Calculated properties

DFT-PBEsol run on GaYN2 (space group P3m1, no. 156), (11-20) biaxial strain, ε = -0.75% finished: shear modulus (Hill average) = 36.96 GPa, Young's modulus (Hill average) = 101.5 GPa, energy relative to the unstrained cell = 1.065 meV/atom, mean in-plane stress, positive in tension = -1.349 GPa, Poisson's ratio (Hill average) = 0.373
DFT-r2SCAN run on Ga2AlNAs2 (space group I-4m2) finished: formation energy = -0.3 eV per atom
PET-OMAD-S (machine-learned potential) run on Ta2RuPt (space group I4/mmm) finished: lowest optical phonon at the zone centre (negative if imaginary) = 118.1 cm⁻¹
DFT-PBEsol run on zinc-blende ZnSe (space group F-43m, no. 216), (110) biaxial strain, ε = +1% finished: density = 5.306 g/cm³, mean distance to the nearest neighbour = 2.444 Å, shortest distance from Se to its first shell of neighbours = 2.444 Å, longest distance from Se to its first shell of neighbours = 2.453 Å, strain normal to the (110) plane = -0.747 %; vs experiment: unstrained ZnSe (zincblende, F-43m): density 5.27 g/cm³